La2PdSn3 in Pmm2
functional: r²SCAN
Bader volume averaged over La sites: 24.7 Å3
Bader volume averaged over Pd sites: 26.3 Å3
Bader volume averaged over Sn sites: 30.6 Å3

Y8SiAs4S3 in R-3m
functional: r²SCAN
Bader volume averaged over Y sites: 15.6 Å3
Bader volume averaged over Si sites: 33.5 Å3
Bader volume averaged over As sites: 32.7 Å3
Bader volume averaged over S sites: 29.0 Å3

Li3AlGeO5 in Pna21
functional: r²SCAN
Bader volume averaged over Li sites: 3.0 Å3
Bader volume averaged over Al sites: 3.5 Å3
Bader volume averaged over Ge sites: 7.8 Å3
Bader volume averaged over O sites: 16.6 Å3

TlCu3Se2 in C2/m
functional: r²SCAN
Bader volume averaged over Tl sites: 30.1 Å3
Bader volume averaged over Cu sites: 12.7 Å3
Bader volume averaged over Se sites: 25.0 Å3

La7MgNi2 in P4/mbm
functional: r²SCAN
Bader volume averaged over La sites: 31.8 Å3
Bader volume averaged over Mg sites: 34.6 Å3
Bader volume averaged over Ni sites: 25.4 Å3

Y5Rh2Ir in Pbam
functional: r²SCAN
Bader volume averaged over Y sites: 17.2 Å3
Bader volume averaged over Rh sites: 34.9 Å3
Bader volume averaged over Ir sites: 37.8 Å3

PdPt2B in Imma
functional: r²SCAN
Bader volume averaged over Pd sites: 15.0 Å3
Bader volume averaged over Pt sites: 16.7 Å3
Bader volume averaged over B sites: 5.8 Å3

C7H8IN in P212121
functional: r2SCAN+rVV10
Bader volume averaged over C sites: 10.5 Å3
Bader volume averaged over H sites: 6.0 Å3
Bader volume averaged over N sites: 15.1 Å3
Bader volume averaged over I sites: 46.4 Å3

Sc2MgPt4Ga in P4/mmm
functional: r²SCAN
Bader volume averaged over Sc sites: 9.6 Å3
Bader volume averaged over Mg sites: 5.3 Å3
Bader volume averaged over Pt sites: 23.3 Å3
Bader volume averaged over Ga sites: 12.7 Å3

ordered TlBr0.4Cl0.6 in C2/m
functional: r2SCAN+rVV10
Bader volume averaged over Tl sites: 31.8 Å3
Bader volume averaged over Br sites: 38.4 Å3
Bader volume averaged over Cl sites: 32.1 Å3

La8Co2Rh3 in C2/m
functional: r²SCAN
Bader volume averaged over La sites: 29.4 Å3
Bader volume averaged over Co sites: 25.7 Å3
Bader volume averaged over Rh sites: 31.2 Å3

Sc3Pd2Ga9 in Immm
functional: r²SCAN
Bader volume averaged over Sc sites: 12.1 Å3
Bader volume averaged over Pd sites: 19.3 Å3
Bader volume averaged over Ga sites: 17.6 Å3

Y2Pt3AgSn4 in P-4m2
functional: r²SCAN
Bader volume averaged over Y sites: 17.6 Å3
Bader volume averaged over Pt sites: 26.9 Å3
Bader volume averaged over Ag sites: 20.1 Å3
Bader volume averaged over Sn sites: 20.9 Å3

Rh5CuAl6 in Immm
functional: r²SCAN
Bader volume averaged over Rh sites: 22.2 Å3
Bader volume averaged over Cu sites: 15.3 Å3
Bader volume averaged over Al sites: 5.3 Å3

LaAuInGa2 in Imm2
functional: r²SCAN
Bader volume averaged over La sites: 23.6 Å3
Bader volume averaged over Au sites: 26.8 Å3
Bader volume averaged over In sites: 21.5 Å3
Bader volume averaged over Ga sites: 19.4 Å3

Tl5InO4 in C2/m
functional: r2SCAN+rVV10
Bader volume averaged over Tl sites: 27.0 Å3
Bader volume averaged over In sites: 11.9 Å3
Bader volume averaged over O sites: 13.0 Å3

SrCu4Si2 in I4/mcm
functional: r²SCAN
Bader volume averaged over Sr sites: 17.7 Å3
Bader volume averaged over Cu sites: 13.3 Å3
Bader volume averaged over Si sites: 18.1 Å3

La5PS4 in I4/mmm
functional: r2SCAN+rVV10
Bader volume averaged over La sites: 22.5 Å3
Bader volume averaged over P sites: 31.0 Å3
Bader volume averaged over S sites: 28.4 Å3

Fr2ZnF5 in P4/mmm
functional: r²SCAN
Bader volume averaged over Fr sites: 38.6 Å3
Bader volume averaged over Zn sites: 7.5 Å3
Bader volume averaged over F sites: 15.3 Å3

SiTe in Cmc21
functional: r2SCAN+rVV10
Bader volume averaged over Si sites: 17.9 Å3
Bader volume averaged over Te sites: 39.4 Å3

Ag8Zn in I4/mmm
functional: r²SCAN
Bader volume averaged over Ag sites: 17.3 Å3
Bader volume averaged over Zn sites: 13.9 Å3

K3Sr(PO4)2 in C2/m
functional: r²SCAN
Bader volume averaged over K sites: 19.5 Å3
Bader volume averaged over Sr sites: 16.3 Å3
Bader volume averaged over P sites: 2.8 Å3
Bader volume averaged over O sites: 17.3 Å3

CaMgAu2Ga in I-4m2
functional: r²SCAN
Bader volume averaged over Ca sites: 14.6 Å3
Bader volume averaged over Mg sites: 6.3 Å3
Bader volume averaged over Au sites: 32.4 Å3
Bader volume averaged over Ga sites: 19.8 Å3

ZnTa4Te4Se4 in F-43m
functional: r2SCAN+rVV10
Bader volume averaged over Zn sites: 16.1 Å3
Bader volume averaged over Ta sites: 15.0 Å3
Bader volume averaged over Te sites: 32.6 Å3
Bader volume averaged over Se sites: 28.8 Å3